Simulation summary

compound	space group	case	theory	remark	result
TiAuGa2	P4/mmm	using the TiAuAl2 cell parameters	DFT (r2SCAN)	-	avg. NN distance r_NN 2.787 Å; avg. NN distance at the Ga site (12 neighbors) 2.813 Å
CaPtCuGe2	I-4m2	-	LAK	-	heat of formation -0.54 eV/atom
SnSi6C	P3m1	at 10 GPa	DFT (PBEsol)	without LO-TO splitting	highest Γ-point phonon frequency 609 1/cm
CaAgGaSe2S	P1	-	DFT (PBEsol)	-	atomic volume 23.7 Å³ per atom
Zr3IrRhNiAl3	P-6	-	DFT (PBEsol)	-	lowest q = 0 optical phonon frequency ν_opt (minus sign if imaginary) 123.5 1/cm; ρ_ph(300 K) in the ab plane 178.9 micro-ohm cm; c-axis resistivity due to electron-phonon scattering at room temperature 20.75 micro-ohm cm; λ_e-ph 0.436; electronic mean free path ℓ at room temperature 4.206 nm
Sn3SSe5	R3	-	r2SCAN+D3(BJ)	without LO-TO splitting	highest Γ-point phonon frequency 293 1/cm
Ca2CuO2Br	R-3m	-	PET-OMAD-S+D3(BJ) (machine-learned potential)	without LO-TO splitting	highest Γ-point phonon frequency 654 1/cm
ordered In0.75Ga0.25As0.75Sb0.25	Pmm2	-	BEEF-vdW	-	atomic volume 30.3 Å³ per atom